Calculated properties

Task: estimate the r²SCAN result for Hg replacing Cu (Hg_Cu) in orthorhombic Cs4Cu2SbBi (Amm2) (1 in 8) (remark: doubtful: the cells may be in different spin or electronic states, so their differences needn't come from the stated change).
Answer: computed maximum gap around the Fermi energy 0.781 eV and computed occupied-unoccupied gap 0.000 eV

Task: estimate the GGA-PBEsol result for the neutral Ti vacancy (V_Ti) in orthorhombic In2TiO5 (indium titanium oxide) (Cmcm) (32-atom cell).
Answer: computed occupied-unoccupied gap 0.306 eV

Task: estimate the GGA-PBEsol result for a neutral Ti vacancy in Ti3Te (Pm-3n) (32-atom cell, Ti-rich).
Answer: formation energy E_f 1.30 eV

Task: estimate the WC result for the (101) face of tetragonal intermetallic La2PdGa10 (I4/mmm) (12.9 Å film) (remark: doubtful: it includes the strain energy of another functional's geometry).
Answer: specific surface energy 0.97 J m-2

Q: What does r²SCAN give for Zn3Al3As2PS3 (Cm)?
A: The elastic Debye temperature θD is 405.4 K.

Task: estimate the r²SCAN result for orthorhombic intermetallic YScPd4Cu2 (Cmmm).
Answer: DOS within ~0.4 eV of EF 0.301 states/eV per atom and alloy formation enthalpy from the I4/mmm parent compounds ScPd2Cu and YPd2Cu 8.846 meV atom⁻¹

Q: What does PET-OMat-S (machine-learned potential) give for Pd replacing Co (Pd_Co) in L12 VCo3 (1 in 24)?
A: The energy of substitution is 0.29 eV.

Task: estimate the vdW-DF2 result for Cl replacing Se (Cl_Se) in orthorhombic LiH2SeI (Pmma) (1 in 8).
Answer: computed maximum gap around the Fermi energy 0.730 eV and computed occupied-unoccupied gap 0.000 eV

Q: What does HISS+SOC give for a two-dimensional crystal of monoclinic RhTeBr (C2/m) (2 layers)?
A: The electron affinity χ is 4.18 eV.

Q: What does rMS-RPBEl give for the (11-20) face of trigonal KLi2LuSb2 (potassium lithium lutetium antimonide) (P-3m1) (6.9 Å film) (remark: doubtful: it includes the strain energy of another functional's geometry)?
A: The specific surface energy is 0.42 J m-2.

Q: What does mBEEF give for monoclinic In2Al5P4Sb3 (Cm) (remark: doubtful: it includes the strain energy of another functional's geometry)?
A: The E_f is -0.41 eV per atom.

Task: estimate the r²SCAN result for Al replacing Nb (Al_Nb) in triclinic Nb2O5 (niobium oxide) (P-1) (1 in 8).
Answer: energy of substitution 4.19 eV

Q: What does r²SCAN give for the (100) face of monoclinic KAgInCl6 (potassium silver indium chloride) (C2) (3.5 Å film)?
A: The computed energy band gap is 0.00 eV.

Task: estimate the TASK result for the (100) surface of Fr2AsOF5 (I4mm) (6.4 Å film).
Answer: VBM depth below vacuum 5.78 eV

Task: estimate the PET-OMAD-S (machine-learned potential) result for tetragonal Ca4Al2N (calcium aluminum nitride) (I41/amd).
Answer: elastic stiffness coefficient c44 39.62 GPa, νH 0.196, speed of sound (longitudinal, polycrystalline) 6.393 km s⁻¹, polycrystalline shear wave velocity 3.931 km s⁻¹ and elastic Debye temperature θD 452.6 K

Task: estimate the SOGGA result for Cd replacing Zn (Cd_Zn) in trigonal intermetallic YCuZn (P31m) (1 in 9).
Answer: DOS within ~0.4 eV of EF 0.706 states/eV per atom

Q: What does mBEEF give for the neutral Mg vacancy (V_Mg) (next to 7 Cu, 1 Ir and 6 Mg) in trigonal intermetallic Mg3IrCu2 (P-3m1) (48-atom cell, from the pure elements) (remark: doubtful: it includes the strain energy of another functional's geometry)?
A: The formation energy E_f is 1.58 eV.

Task: estimate the DFT-LDA result for the (010) face of monoclinic Y6BiSe5 (yttrium bismuth selenide) (C2/m) (6.1 Å film).
Answer: DOS within ~0.2 eV of EF 0.673 states/eV per atom

Task: estimate the r2SCAN+rVV10 result for the (100) face of orthorhombic Cd3Zn2Se2Te3 (Imm2) (8.7 Å film).
Answer: VBM depth below vacuum 5.50 eV

Task: estimate the r²SCAN result for the (100) face of tetragonal MgZnO2 (magnesium zinc oxide) (P-4m2) (8.1 Å film).
Answer: specific surface energy 1.33 J m-2

Task: estimate the DFT-LDA result for SrY2F8 (C2).
Answer: CBM effective mass 0.76 mₑ

Q: What does MS-B86bl give for tetragonal La2O (lanthanum oxide) (P4/mmm)?
A: The DOS within ~0.4 eV of EF is 0.887 states/eV per atom.

Q: What does HSE give for the neutral As vacancy (V_As) in hexagonal RbPbAs (rubidium lead arsenide) (P63mc) (24-atom cell, from the pure elements) (remark: doubtful: it includes the strain energy of another functional's geometry)?
A: The formation energy E_f is 1.46 eV.

Task: estimate the r²SCAN result for Br substituting for Te in Li2PdTeO6 (R3) (1 in 4).
Answer: total spin moment per cell 1 μ_B and largest atomic spin magnetic moment 0.213 μ_B

Task: estimate the r2SCAN+rVV10 result for tetragonal intermetallic MoPtPdNi (P4mm).
Answer: mean atomic volume 13.8 Å^3/atom

Q: What does PBEsol+DMFT give for tetragonal intermetallic ScNiAl5 (P4/mmm)?
A: The largest persistent d-electron local moment in the paramagnet is 0.027 μ_B, the largest instantaneous d-shell magnetic moment is 0.949 μ_B and the quasi-particle mass in units of the bare band mass is 1.026.

Task: estimate the PET-MAD-S 1.6 (machine-learned potential) result for trigonal Pb2CdSeTe2 (P3m1).
Answer: frequency of the lowest Γ-point optical mode (negative values denote imaginary frequencies) 38.85 cm^-1

Q: What does GGA-PBEsol give for tetragonal MgZnGeSiAs4 (I-4)?
A: The polycrystalline shear wave velocity is 2.688 km s⁻¹ and the elastic Debye temperature θD is 314.0 K.

Q: What does HSE give for orthorhombic Ga2Al2PAs3 (Pmm2)?
A: The mean atomic volume is 22.2 Å^3/atom.

Task: estimate the GGA-PBEsol result for the (110) face of tetragonal intermetallic Zr5Mo (P4/mmm) (4.7 Å film).
Answer: DOS within ~0.2 eV of EF 1.207 states/eV per atom

Task: estimate the GGA-PBEsol result for Na substituting for Ga in zinc-blende GaAs (F-43m) (1 in 16).
Answer: energy of substitution 2.26 eV

Task: estimate the GGA-PBEsol result for hexagonal intermetallic Sr6CuAg5Zn6 (P-62m).
Answer: DOS within ~0.4 eV of EF 0.613 states/eV per atom, frequency of the highest optical mode at Γ in the computed cell 158.8 cm^-1 and alloy formation enthalpy from the P-62m parent compounds SrAgZn and SrCuZn -4.202 meV atom⁻¹